alpha-quartz SiO2 [P3221], As on Si's site next to interstitial F, charge +1, spin 1/2, about C1 symmetry, nucleus: As with 4 O at 1.68 to 1.69 Å, part of the defect, 2.35 Å from the atom with the most spin by DD-PBE0 on HSE06 geometries -> quadrupole coupling eQVzz/h of ⁷⁵As 36.2 MHz, net spin on the atom (in its Voronoi cell) -0.004 electrons